Calculated properties

According to r2SCAN+rVV10, cubic PbNa₆Br₈ in #225 has a formation enthalpy of -1.64 eV per atom.

At the r2SCAN+rVV10 level, monoclinic PuScI₆ in #12 shows a formation enthalpy of -1.38 eV per atom.

At the r2SCAN level, orthorhombic Ir₅TaTi₆ in #71 shows a formation enthalpy of -0.83 eV per atom.

According to r2SCAN+U, rhombohedral Sn₃CoLi₂O₈ in #166 has a formation enthalpy of -1.92 eV per atom.